DFT results

BaSrAs6 (Cm, monoclinic) by r²SCAN+rVV10 => mean Bader charge (Ba) 1.31 e, mean Bader charge (Sr) 1.45 e, mean Bader charge (As) -0.46 e
K2MnNp2Se6 (C2/m, monoclinic) by r²SCAN+rVV10 => mean Bader charge (K) 0.81 e, mean Bader charge (Mn) 1.20 e, mean Bader charge (Np) 1.92 e, mean Bader charge (Se) -1.11 e
IrPd2Pt3 (C2/m) by DFT-r2SCAN => mean Bader charge (Ir) 0.11 e, mean Bader charge (Pd) 0.08 e, mean Bader charge (Pt) -0.09 e
BaY2MnS5 (I4/mcm, tetragonal) by DFT-r2SCAN => mean Bader charge (Ba) 1.52 e, mean Bader charge (Y) 2.03 e, mean Bader charge (Mn) 1.16 e, mean Bader charge (S) -1.35 e
La2Au4InGa3 (P-4m2, tetragonal) by DFT-r2SCAN => mean Bader charge (La) 1.66 e, mean Bader charge (Au) -1.13 e, mean Bader charge (In) 0.39 e, mean Bader charge (Ga) 0.28 e
Ba5Ag6 (Cmmm, orthorhombic) by DFT-r2SCAN => mean Bader charge (Ba) 1.14 e, mean Bader charge (Ag) -0.95 e
TiIrZn (P-3m1, trigonal) by DFT-r2SCAN => mean Bader charge (Ti) 1.52 e, mean Bader charge (Ir) -1.68 e, mean Bader charge (Zn) 0.16 e
MnSc2HfS6 (R3, rhombohedral) by DFT-r2SCAN => mean Bader charge (Mn) 1.31 e, mean Bader charge (Sc) 1.89 e, mean Bader charge (Hf) 2.26 e, mean Bader charge (S) -1.23 e